Simulation summary

| crystal | space group | system | theory | remark | result |
|---|---|---|---|---|---|
| an intermediate of the gas-phase ligand exchange RhHCl2 + BH3 → RhH2Cl + BH2Cl | - | triplet, with both the old and the new bonds, off the path | ωB97X-D3(BJ) | - | entropy minus the summed entropies of the isolated reactants, all at 1 bar and 298 K -145.8 J/(mol K); Rh···B separation in the additional bonding contact between the reactants 2.12 Å; MBO of the extra Rh–B bond between the two reactants 0.45; Rh···H separation in the additional bonding contact between the reactants 1.99 Å; MBO of the extra Rh–H bond between the two reactants 0.22; sum of Hirshfeld charges on the atoms of the first reactant 0.11 e |
| carbon interstitial (C_i) in the vicinity of the SiO2–4H-SiC(1-100) interface | - | 1.0 Å into the amorphous SiO2 from interface 2, bonded to 1 C + 1 O at charge +2, bonded to 1 C + 1 O + 1 Si at charge -2 | HISS | one site in one model; a metastable level in HSE06; the same calculation in HSE06 missed its lab check | thermodynamic charge-state transition energy (+2/+1) measured from the valence band top of 4H-SiC 0.53 eV |
| amorphous In-Ga-Zn-O (In:Ga:Zn = 1:4:1) | - | O atom (bonded to 2 In and 1 Ga at 1.89 to 2.16 Å), defect-free, quenched sample 4 | HSE06 on r2SCAN geometries | such values missed their lab check; a learned potential made the glass | ¹⁷O quadrupolar coupling constant C_Q 5.36 MHz |
| 4H-SiC | - | substitutional arsenic on the silicon site paired with a silicon antisite on the carbon site, 4H polytype, charge 0, spin 1/2, on the hexagonal site of C and the quasi-cubic site of Si, about Cs symmetry | PBEsol on HSE06 geometries | this charge is never the stable one | integrated spin density summed over all As sites 0.13 electrons; integrated spin density summed over all C sites 0.48 electrons; integrated spin density summed over all Si sites 0.39 electrons |
| gas-phase reaction Ir(hfac)(CO) + CH3OH → IrH(CH3O)(hfac)(CO) | - | hfac: hexafluoroacetylacetonate | transition-state theory with Eckart tunneling on PBE0-D3(BJ)//ωB97X-D3(BJ) | the same calculation in ωB97M-V missed its lab check on rates; overstated, as the saddle lies below the reactants; may be far slower at low pressure | log₁₀[k∞(100 °C)/(cm³ molec⁻¹ s⁻¹)] -9.4; log₁₀[k∞(200 °C)/(cm³ molec⁻¹ s⁻¹)] -9.5; log₁₀[k∞(300 °C)/(cm³ molec⁻¹ s⁻¹)] -10.0; log₁₀[k∞(400 °C)/(cm³ molec⁻¹ s⁻¹)] -10.6 |
| bare β-Si3N4 (10-10) surface | - | C atom (bonded to 3 H and Si; C-Si 1.84 Å; one of 2 alike) of intact adsorbed SiMe3(NMe2), coverage 0.76 per nm² | HSE06 ΔSCF on r2SCAN+rVV10 geometries | its lab check passed, but had no case like this; a bond of the surface opens | BE(C 1s) relative to E_vac of the surface prior to adsorption (single-line experimental calibration) 289.96 eV |
| aqueous H2F3⁻ cleavage of the Si-O bond of Si(OH)2-O in a Si(OH)2O(SiH2O)3 ring cluster for SiO2 | - | 3 further explicit waters, etchant at 1 mol/L, associative path | PBE0-D3(BJ)/SMD//B3LYP-D4 | this method missed its lab check | Gibbs free energy of activation ΔG‡ at 25 °C for the greatest climb from the reactants or any previously reached minimum 47.2 kJ/mol; decadic logarithm of the Eyring–Polanyi rate per bond in s⁻¹ at 25 °C with etchant at 1 mol dm⁻³ 4.5 |
| encounter complex in the gas-phase protolytic reaction of ScCl3 with CH3CH2OH yielding Sc(CH3CH2O)Cl2 and HCl | - | singlet | r2SCAN-D4//ωB97X-D3(BJ) | not checked against measurements | H − H(separated reactants) at 298 K -143.1 kJ/mol |
| NiAl | Pm-3m | Si migration by the vacancy mechanism, starting from Si on Ni's site and a vacancy of Ni, whose lowest pair has Si moved to Al's site | RPBE on r2SCAN geometries | the same calculation in r2SCAN missed its lab check; an upper bound | extrinsic diffusion activation energy (fixed vacancy concentration) 1.70 eV |
| clean (100) surface of silicon with buckled dimers in a p(2×2) arrangement | - | one impact of a neutral 25 eV Xe atom, incident along the normal, on a line that passes 1.79 Å from Si at the top and 0.84 Å from Si 1.4 Å below the top, slab at 0 K, depths below the host's highest atom, negative above it | r2SCAN molecular dynamics | one trajectory, not a mean | projectile kinetic energy at 1.3 fs 25.01 eV; projectile kinetic energy at 11.6 fs 24.94 eV; projectile kinetic energy at 22.3 fs 24.60 eV; projectile kinetic energy at 33.2 fs 23.55 eV; projectile kinetic energy at 44.5 fs 21.21 eV; projectile kinetic energy at 56.5 fs 17.21 eV |
| SiH3(NiPr2) adsorbed on bare GaAs(110) | - | coverage 0.74 per nm², intact | r2SCAN+rVV10 | - | E_def(surface) 0.07 eV; molecular deformation energy on adsorption 0.08 eV; interaction energy of adsorbate and substrate frozen in their adsorbed geometries -0.98 eV; E_ads,nl (nonlocal dispersion part of the adsorption energy) -0.37 eV |
| bare GaN(10-10) | - | Cl atom (bonded to Si, and to Ga of the surface; Cl-Si 2.48 Å, Cl-surface Ga 2.31 Å) of intact adsorbed Si2Cl6, coverage 1.01 per nm² | PBEsol ΔSCF on r2SCAN+rVV10 geometries | its lab check passed, but had no case like this; partly dissociated, with a bond stretched by over 18%; at best metastable, as a reacted form is lower | BE(Cl 2p3/2) relative to E_vac of the surface prior to adsorption (single-line experimental calibration) 204.06 eV |
| La/V co-doped tetragonal HfO2 (P42/nmc) with 3.12% La and 3.12% V on the cation sites | - | stress-free, one quasi-random Hf30LaVO64 cell | r2SCAN+rVV10 | the tetragonal cell is distorted, and is tetragonal only on average | ECN(La) 7.8; mean bond length of lanthanum atoms 2.411 Å; ECN(Hf) 6.5; mean bond length of hafnium atoms 2.129 Å; ECN(V) 3.9; mean bond length of vanadium atoms 1.730 Å |
| p(2×2) asymmetric-dimer phase of clean Si0.5Ge0.5(100) | - | O atom (bonded to 2 Si of the surface) of reacted N2O (split into N2 (with no bond to the surface) and O (on Si)), coverage 0.82 per nm² | HSE06 ΔSCF on r2SCAN+rVV10 geometries | not checked against measurements; one random arrangement of the alloy; other products may be lower | O 1s XPS chemical shift referenced to the O atom bonded to N in the free N2O molecule -5.68 eV |
| α-quartz GeO2 | P3121 | Cr migration by the interstitial mechanism, path: the lowest for long-range travel along one line, charge +3 | HSE06 | a rival form or path lies close; the supercell may bias an open shell's anisotropy; not checked against measurements | dE_m/dε for in-plane biaxial strain, (001) plane (ε > 0 in tension) -41 meV/%; minimum strain derivative of the migration barrier over orientations, uniaxial stress along [100] (tensile strain positive) -23 meV/%; largest (most positive) strain coefficient of the migration energy among orientations, under uniaxial tension along [100] -9 meV/% |
| reaction CH3OH* → CH3* + OH* on Ir(211) precovered with 1.6 (MeCp) per nm² | - | 1.82 nm² cell | r2SCAN+rVV10//rev-vdW-DF2 | the same calculation in rev-vdW-DF2 missed its lab check on clean surfaces' barriers; a lower path, on which other bonds change too, may exist | ETS − EIS, with the adsorbed reactant as initial state 1.54 eV; transition-state energy relative to the separately adsorbed products 2.88 eV; ETS relative to the gas-phase reactant 0.57 eV |
| bare monoclinic-phase ZrO2 (-111) substrate | - | P atom (in Cl2P; bonded to 2 Cl, and to O of the surface) of reacted PCl3 (split into Cl2P (on O and Zr) and Cl (on Zr)), coverage 0.75 per nm² | r2SCAN ΔSCF on r2SCAN+rVV10 geometries | its lab check passed, but had no case like this; other products may be lower | BE(P 2p3/2) relative to E_vac of the surface prior to adsorption (single-line experimental calibration) 138.36 eV |
| Sn at the coincidence interface of W(001) with TiN(001) | - | substituting on the most compressed W site, one solute atom per 0.80 nm², matched at 8:9 surface cells, rotated by 45°, TiN strained by -0.2% and -0.2% | r2SCAN | not checked against measurements; an idealized interface, with no sites tried inside the TiN | E_seg relative to a substitutional site in bulk W (negative if bound) -1.83 eV |
| a shorted capacitor of polar (Pca21) Hf0.5Zr0.5O2 (001) between RuAl(110) electrodes | - | 8 cation planes thick, ordered alloy, CsCl-type RuAl strained to fit the film, abrupt single-domain model, polarization counted from cubic fluorite, with 1/2 H added for each outermost cation at its top interface, polarized toward the top interface | r2SCAN+rVV10 | not checked against measurements | zero-field out-of-plane polarisation of the structure at the film centre, referenced to the cubic fluorite phase 56.5 μC/cm²; displacement field D in the middle of the film 57.2 μC/cm²; mid-film ε⊥ (vs. bulk clamped to the film's in-plane lattice) -0.2 %; bulk-averaged out-of-plane polar cation–anion offset Δz_bulk 0.29 Å |
| α-cristobalite SiO2(101) surface with 4.9 single silanol groups/nm² | - | reaction Zn-O-H* + InMe3 → Zn-O-InMe2* + CH4 (next cycle's ligand exchange; following O-H* + ZnMe2 → O-ZnMe* + CH4 and then O-ZnMe* + H2O → O-Zn(OH)* + CH4; the grafted Zn is bonded to one O and one OH of the surface), 1.63 nm² cell | rev-vdW-DF2//r2SCAN+rVV10 | r2SCAN+rVV10 missed its lab check on barriers; a lower path may exist; other bonds change too | transition-state energy relative to the adsorbed products 1.63 eV |
| amorphous In-Zn-O with In:Zn = 1:5 | - | Zn atom (bonded to 4 O at 1.94 to 2.00 Å), defect-free, quenched sample 5 | r2SCAN | such values missed their lab check; a learned potential made the glass | ⁶⁷Zn quadrupolar coupling constant C_Q 22.4 MHz; electric-field-gradient (EFG) asymmetry η 0.33 |
| TiAlN2 | I41/amd | substitutional antimony on the nitrogen site, an ordered alloy | r2SCAN | not checked against measurements | solution energy of Sb relative to bulk Sb and N2 12.89 eV |
| wurtzite GaN with 4.17% Ca and 4.17% Sn on the cation sublattice | - | stress-free, one quasi-random Ga44Ca2Sn2N48 cell | PBEsol | not checked against measurements | thickness coupling coefficient kt² 2.0 % |
| initially bare CoSi2(111), ending in a Si-Co-Si trilayer, after adsorbing 24.6 O per nm² | - | 1.10 nm² cell | r2SCAN+rVV10 | a rebuilt layer, which a real surface needn't reach; the slab may be too thin | N_broken (back bonds, per cell) 48 |